Computed values

1. amorphous InGaZnO4, Zn atom (bonded to 4 O; 3.27 Å from the defect) at interstitial H (charge +1; as a hydroxyl; nearest metals In at 2.6 Å, Ga at 2.7 Å, Zn at 2.7 Å, Zn at 2.8 Å and Ga at 3.0 Å): HSE06 on r2SCAN geometries (remark: such values missed their lab check; a learned potential made the glass) ⁶⁷Zn quadrupolar coupling constant C_Q 16.1 MHz